| Crystal | Space group | Case | Functional | Remark | Result |
|---|---|---|---|---|---|
| the gas-phase dissociative ionization e⁻ + ZrOBr → ZrBr⁺ + O + 2 e⁻ | - | - | ωB97M-V//ωB97X-D3(BJ) | not checked against measurements | thermodynamic energy threshold E_thr at 0 K 14.27 eV |
| aqueous hydrolysis of the silicon model compound Si(OH)3-SiH3 at the Si-Si bond | - | associative mechanism, in pure water, 6 extra water molecules treated explicitly | ωB97M-V/SMD//B3LYP-D4 | this method missed its lab check | free energy of the pre-reaction complex with respect to the isolated reactants at 25 °C 10.4 kJ mol⁻¹; ΔG of the adduct intermediate with respect to the separate reactants at 25 °C 80.4 kJ mol⁻¹; ΔG‡ measured from the separated reactants at 25 °C (TS2: Si–Si scission and H transfer) 90.9 kJ mol⁻¹; ΔG(separated reactants → product complex) at 25 °C -106.7 kJ mol⁻¹ |
| GaMe3 adsorbed on α-cristobalite SiO2(101) with 4.9 F per nm² | - | undissociated, 0.61 molecules/nm² | r2SCAN+rVV10 | - | smallest interatomic distance between non-bonded adsorbate Ga and surface F atoms 2.55 Å; maximum change in Ga–C bond length upon adsorption 0.010 Å |
| perovskite SrTiO3 with 1 Sn for Ti in 8 formula units | - | stress-free, space group R3 | DFT (PBEsol) | not checked against measurements | minimum Γ-point optical phonon wavenumber (40-atom cell, without LO/TO splitting) 52 cm-1; highest zone-centre optical phonon frequency in the 40-atom cell without LO-TO splitting 809 cm-1 |
| the aqueous cleavage of the Si-Ge bond of SiH2(OH)-Ge(GeH3)3 (a cluster model of SiGe) by HF2⁻ | - | 3 further explicit waters, etchant at 1 mol/L, associative path | B3LYP-D4/C-PCM | this method missed its lab check; ωB97M-V's barriers for Ge and SiGe are far above those from measured etch rates | free-energy increase ΔG at 25 °C between the two states identified by ωB97M-V as setting the barrier 57.6 kJ mol⁻¹ |
| Ga2O3 in the amorphous state | - | Ga atom (bonded to 5 O; 3.70 Å from the defect) at an O vacancy holding one H (charge +1; as H on metal; the missing O was bonded to 3 Ga; nearest metals Ga at 1.7 Å, Ga at 2.0 Å, Ga at 2.0 Å, Ga at 2.9 Å and Ga at 3.1 Å) | HSE06 on r2SCAN geometries | such values missed their lab check; a learned potential made the glass; the sign means little, as η is near 1 | C_Q(⁷¹Ga) -16.9 MHz |
| amorphous In-Zn oxide (In:Zn = 1:5) | - | In atom (neighbours O at 2.06, 2.08, 2.10, 2.16 and 2.18 Å; nearest metal Zn at 2.90 Å; 2.93 Å from the defect) at an O vacancy (charge +2; the missing O was bonded to 3 In; nearest metals In at 2.1 Å, In at 2.3 Å, In at 2.9 Å, Zn at 2.9 Å and Zn at 3.1 Å) | LAK ΔSCF on r2SCAN geometries | not checked against measurements; a learned potential made the glass; includes a lasting rearrangement of the glass; without the cell's charged background, about 0.2 eV higher per unit of positive charge | In 3d core-level shift (CLS) from the mean In binding energy in the pristine film -0.48 eV |
| Nb | Im-3m | freestanding [110]-oriented nanowire, 0.45 nm in diameter,, 4 atoms/cell | r2SCAN meta-GGA | this method missed its lab check on elements' work functions; magnetic here, unlike the bulk, perhaps spuriously | work function Φ 3.58 eV |
| InGaZnO4 in the amorphous state | - | Ga atom (neighbours O at 1.81, 1.86 and 1.88 Å; H at 1.58 Å; nearest metal Ga at 3.17 Å; 1.58 Å from the defect) at an O vacancy holding one H (charge +1; as H on metal; the missing O was bonded to 1 In, 1 Ga and 1 Zn; nearest metals Ga at 1.8 Å, Zn at 2.1 Å, In at 2.4 Å, Zn at 3.0 Å and Ga at 3.5 Å) | HSE06 on r2SCAN geometries | such values missed their lab check; a learned potential made the glass; includes a lasting rearrangement of the glass | C_Q(⁷¹Ga) -12.9 MHz; quadrupolar asymmetry 0.63 |
| Ge–Ge bond scission by NH2O⁻ in water for the germanium model cluster GeH2(GeH3)–GeH3 | - | 3 additional explicit water molecules, 1 M etchant, direct pathway without adduct formation | ωB97M-V/C-PCM//B3LYP-D4 | this method missed its lab check; ωB97M-V's barriers for Ge and SiGe are far above those from measured etch rates | overall free-energy barrier ΔG‡ (25 °C, largest climb from the reactants or any earlier minimum) 113.5 kJ mol⁻¹; log10 of the pseudo-first-order Eyring rate constant per bond in s⁻¹ at 25 °C and 1 mol/L etchant -7.1 |
| monoclinic (P21/c) HfO2 with Gd on 12.5% and Ge on 6.25% of cation sites and compensating vacancies on 3.12% of O sites | - | stress-free, Hf26Gd4Ge2O62 SQS supercell, one configuration | DFT (PBEsol) | a more distorted form of the stress-free monoclinic phase is lower | average clamped static dielectric constant 18.0; minimum principal static dielectric constant (clamped, constant strain) 15.7; second-largest principal static permittivity at constant strain 18.3; highest principal static k value at fixed strain 20.0 |
| Mo atom dissolved interstitially in amorphous Zr2Al2O7 | - | charge state +3, EF at midgap, averaged over the lowest-energy site of each cell | PBEsol on r2SCAN geometries | not checked against measurements; a learned potential made the glass | incorporation energy with respect to bulk Mo 1.33 eV; solution energy with a gas-phase Mo atom as reference -5.79 eV |
| NbF2 on the Si-terminated (10-12) surface of NbSi2 | - | - | rev-vdW-DF2 | the surface itself rearranges | net adsorbate charge (Bader partitioning of the electron density) 0.11 e; work function change upon adsorption at one adsorbate per 1.53 nm² 0.22 eV; highest harmonic vibrational frequency of the adsorbate 611 cm-1 |
| the reaction COH* → OH* + C* on Al-terminated Al3Ti(110) | - | - | harmonic transition-state theory on rev-vdW-DF2 | this method missed its lab check on barriers | log₁₀ of the forward rate constant kf (s⁻¹) at 200 °C 8.8; log₁₀ of the forward rate constant kf (s⁻¹) at 300 °C 9.4; log₁₀ of the forward rate constant kf (s⁻¹) at 400 °C 9.9 |
| bare Cu(111) | - | reaction HfCp(NMe2)3 → C11H22HfN3* + H* (by C-H scission; HfCp(NMe2)3 = (cyclopentadienyl)tris(dimethylamido)hafnium) at a full inhibitor layer of pivalic acid (bound by tBuCOOH → C5H9O2* + ½ H2; 3.4 per nm²), 1.48 nm² cell, gas at 10 Pa | transition-state theory on rev-vdW-DF2//r2SCAN+rVV10 | not checked against measurements; a product has no bond to the surface, and might desorb; an unconfirmed saddle; the inhibitors move aside, over an unknown barrier; with estimated vibrations | log10 of the reverse rate constant in s⁻¹ at 250 °C 6.8 |
| gas-phase dissociative electron attachment e⁻ + Ga(vinyl)2 → Ga(vinyl) + C2H3⁻ | - | - | CCSD(T)//ωB97X-D3(BJ) | not checked against measurements | thermodynamic energy threshold E_thr at 0 K 1.06 eV |
| regular Si-O bond near the interface of SiO2 on the polar faces of 4H-SiC | - | 0.1 Å into the amorphous SiO2 from interface 1, the Si face, (0001), of 4H-SiC against SiO2, total charge 0, reaction: Si-O + H2 → Si-H + H-O | r2SCAN+rVV10 | one path at one site in one model; the reactants have a lower arrangement; not checked against measurements | formation energy of the initial state from the neutral site and gas-phase H2 1.15 eV |
| oxidation of the Si-Si bond in the silicon cluster model SiH2(OH)-SiH2F by H2O2 in aqueous solution | - | microsolvated by 3 additional H2O, etchant at 1 M, multistep oxidative route, not the lowest identified | ωB97M-V/SMD//B3LYP-D4 | this method missed its lab check | overall free-energy barrier ΔG‡ (25 °C, largest climb from the reactants or any earlier minimum) 95.0 kJ mol⁻¹ |
| the reactant complex of the gas-phase abstraction AlH(CH3)2 + Cl → Al(CH3)2 + HCl | - | doublet | PW6B95-D3(BJ)//ωB97X-D3(BJ) | not checked against measurements | ΔH(298 K) relative to separated reactants -198.3 kJ mol⁻¹ |
| a-HfO2 with an OH site density of 6.7 sites/nm² | - | reaction O-H* + ZrCl4 → O-ZrCl3* + HCl, 1.19 nm² periodic slab model | optB88-vdW//r2SCAN+rVV10 | r2SCAN+rVV10 missed its lab check on barriers; includes a surface proton's move; one patch of a glass that a learned potential made | ETS − EIS, with the adsorbed state as initial state (IS) 0.97 eV |
| clean (100) surface of TiN | - | reaction [C4H7O]* + MoO2Cl2 → Cl* + [C4H7O]MoO2Cl* at a full inhibitor layer of butanal (bound by butanal → C4H7O* + ½ H2; 5.6 per nm²), 1.78 nm² periodic slab model | r2SCAN+rVV10 | not checked against measurements; the top may be a constrained point on the way into the layer | transition-state energy relative to the separated reactants 0.42 eV |
| *SiH3 → *SiH2 + *H on CoSi2(111) (Si-terminated) | - | - | harmonic transition-state theory on RPBE//rev-vdW-DF2 | - | log₁₀ of the forward rate constant kf (s⁻¹) at 200 °C 9.5; log₁₀ of the forward rate constant kf (s⁻¹) at 300 °C 10.0; log₁₀ of the forward rate constant kf (s⁻¹) at 400 °C 10.3; log10 of the reverse rate coefficient in s⁻¹ per surface site at 300 °C, for unit coverages of the reacting species 7.9 |
| initially clean monoclinic ZrO2(-111) with 1.5 O per nm² each replaced by 2 Cl | - | reaction O(surface) + Cl2(g) → 2 Cl(surface) + 1/2 O2(g), in-plane supercell area: 1.33 nm2 | rev-vdW-DF2//r2SCAN+rVV10 | not checked against measurements | ΔEr averaged over coverage from 0 to this value -1.33 eV |
| clean W(110) surface | - | reaction MoOF4 → MoF4* + O* at a full inhibitor layer of aniline (bound by aniline → C6H6N* + ½ H2; 2.0 per nm²), 1.48 nm² surface unit cell, gas-phase pressure of 10 Pa | transition-state theory on rev-vdW-DF2//r2SCAN+rVV10 | not checked against measurements; with estimated vibrations | log10 of the net rate per site in s⁻¹ at 250 °C, ignoring competing reactions 4.2; log10 of the net rate per site in s⁻¹ at 400 °C, ignoring competing reactions 3.9; log10 of the net rate per site in s⁻¹ at 550 °C, ignoring competing reactions 3.5 |